DFT results

r²SCAN gives a neutral Y-on-Sc antisite in ScGaYAlN4 [Pm] (32-atom cell) a calculated widest gap near the Fermi level of 2.158 eV and a calculated gap between filled and empty levels of 2.158 eV. GGA-PBEsol gives a two-dimensional structure of ordered Mo0.25W0.75Te2 a formation energy of -0.1 eV/atom. GGA-PBE predicts that monoclinic ZrTa4C5 [C2/m] has a density of states within about 0.4 eV of the Fermi level of 0.294 states/eV per atom. When Ag (fcc, Fm-3m) is measured, the work function is 4.3 eV. r²SCAN+rVV10 predicts that the (11-20) rhombohedral Ag surface [R-3m] (film thickness 7.2 Å) (remark: doubtful: the k-mesh, or the interpolation on it, may be too coarse) has a work function of 4.2 eV. rev-vdW-DF2 gives a two-dimensional structure of monoclinic Sn3PtSe8 [C2/m] (1L) a cleavage energy of 0.3 J/m2. SCAN predicts that monoclinic Cd2Sn4S3Se3 [P2/m] (remark: doubtful: it includes the strain energy of another functional's geometry) has a formation energy of -0.4 eV/atom. AM05 predicts that A15 Ta3Au [Pm-3n] (remark: doubtful) has a density of states within about 0.4 eV of the Fermi level of 1.081 states/eV per atom. revTPSS gives a (10-10)-oriented slab of CdTe (approximately 12 Å thick) an electron affinity of 3.8 eV. GGA-PBEsol predicts that the (11-20) surface of L11 PtAg [R-3m] (9.7 Å film) has a calculated band gap of 0.0 eV. GGA-PBEsol predicts that tetragonal BaSrRuO4 [I4mm] has a volume of 14 Å³/atom. Experiment gives PbSO3 (Pnma) a formation enthalpy of -657 kJ/mol (298.15 K). GGA-PBEsol gives orthorhombic PbSO3 [Pnma] a formation energy of -1.4 eV/atom. r²SCAN+rVV10 predicts that the (110) surface of zinc-blende AlP [F-43m] (5.8 Å film) has an electron affinity of 5.1 eV. MACE-MPA-0 (machine-learned potential) gives the (11-20) rhombohedral In2Al5 surface [R-3m] (film thickness 6.2 Å) a surface energy of 0.5 J/m2. GGA-PBEsol gives ZnNi3TiSiO8 [R3m] a Poisson's ratio (Hill average) of 0.350, a longitudinal speed of sound in a polycrystal of 7.365 km/s, a transverse speed of sound in a polycrystal of 3.538 km/s and an elastic Debye temperature of 553.7 K. r²SCAN predicts that a Bi_Zn center in LiNbO3-type ZnGeO3 (12.5% Bi substitution) has a lattice constant a of 5.117 Å, a lattice constant c of 13.20 Å, a mean distance from the doped site to its 3 nearest neighbours of 2.238 Å and a change in volume per atom of 4.696 %. r²SCAN+D3(BJ) gives Ga4TeSe3 [Cm] a mean electron effective mass of 0.17 m_e. DFT-LDA gives a two-dimensional structure of rhombohedral MnBi2Se2Te2 [R3m] (1L) (remark: doubtful: it includes the strain energy of another functional's geometry) a formation energy of -0.2 eV/atom. PBE+SOC gives the (001) surface of rock-salt YS [Fm-3m] (13.8 Å film) a work function of 2.5 eV. GGA-PBEsol predicts that CuAu-ordered Al0.5Ga0.5N has an energy of mixing from GaN and AlN in the F-43m structure of 2.034 meV/atom. GGA-PBE gives cubic Sr4ZrTi3O12 [Im-3m] a volume of 13 Å³/atom. HSE predicts that the (010) orthorhombic BaAg2TiS4 surface [I222] (film thickness 10.5 Å) has a calculated smallest direct gap of 1.746 eV. DFT-LDA gives a (100)-oriented slab of WGeSi (approximately 8 Å thick, with Ti on the outermost Ge sites) a density of states within about 0.2 eV of the Fermi level of 0.621 states/eV per atom. r²SCAN+rVV10 gives the (110) Heusler MnNi2Sb surface [Fm-3m] (film thickness 4.2 Å) a work function of 4.4 eV. PET-MAD-S 1.6 (machine-learned potential) gives a Se_Sb center (site 3 of 5) in monoclinic ordered Ga0.8Al0.2Sb [Cm] (site fraction 1/15) a substitution energy of -0.2 eV. GGA-PBEsol predicts that an Ag_Pd center in monoclinic PdSeO4 [C2/c] (16.7% Ag substitution) has a calculated widest gap near the Fermi level of 1.064 eV and a calculated gap between filled and empty levels of 0.259 eV. GGA-PBEsol predicts that a neutral F_i center in triclinic SnGe3Se2Te2 [P1] (32-atom supercell) has a largest shift of a host atom of 1.554 Å. HSE06@PBE predicts that the (11-20) rhombohedral ordered Mg0.5Hg0.5S surface [R3m] (film thickness 8.1 Å) has an ionization energy of 6.7 eV. r²SCAN predicts that the (001) orthorhombic Th2CeO6 surface [Immm] (film thickness 17.5 Å) has a mean distance to the nearest neighbour of 2.338 Å, a distance between the film's outermost nuclei of 15.52 Å and a shortest distance between two atoms of 2.252 Å. When HfO2 (phase not stated) is measured, the electron affinity is 2.5 eV. r²SCAN predicts that the (010) monoclinic HfO2 surface [P2_1/c] (film thickness 10.4 Å) has an electron affinity of 1.5 eV. rVV10 gives a Mn_Zn center (site 2 of 2) in trigonal MgHg3Zn2O6 [P3m1] (site fraction 1/6) a substitution energy of -0.6 eV. PBE+D3 predicts that the (311) α-Sn surface [Fd-3m] (H-capped slab of thickness 12.0 Å) has an electron affinity of 4.5 eV. GGA-PBE predicts that the (001) surface of rutile VO2 [P42/mnm] (5.7 Å film) has a density of states within about 0.2 eV of the Fermi level of 0.501 states/eV per atom, a spin polarisation near the Fermi level of 99.22 % and a largest spin moment on one atom of 0.835 μB.